Calculated properties

r2SCAN on HSE06 geometries predicts that S on N's site next to a vacancy of Ga in wurtzite GaN in P63mc (charge +1, spin 3/2, about C3v symmetry, nucleus: Ga with 4 N at 1.93 to 1.94 Å, 1.93 Å from the atom with the most spin, mean of 6 alike) (remark: the ground state is unsure) has a ⁶⁹Ga quadrupolar coupling constant C$_Q$ of 8.93 MHz and a net spin within the atom's Voronoi cell of -0.007 electrons. DD-PBE0 on HSE06 geometries predicts that Li on Ga's site next to S on O's site in beta-Ga2O3 in C2/m (charge -1, spin 1/2, on the Ga site with 4 O at a mean 1.84 Å and the O site with 3 Ga at a mean 1.91 Å, about Cs symmetry, nucleus: Ga with 5 O at 1.94 to 2.13 Å and 1 S at 2.30 Å, 2.3 Å from the atom with the most spin, mean of 2 alike) (remark: this charge is never the stable one) has a ⁶⁹Ga quadrupolar coupling constant C$_Q$ of -11.6 MHz and a net spin within the atom's Voronoi cell of -0.003 electrons.